Calculated properties

| Formula | Space group | Method | Calculated widest DOS gap near the Fermi level EF [eV] | Calculated energy separation between the highest filled and lowest empty states [eV] |
|---|---|---|---|---|
| tetragonal MgSeO₄ | I-4 | BLYP | 4.112 | 4.112 |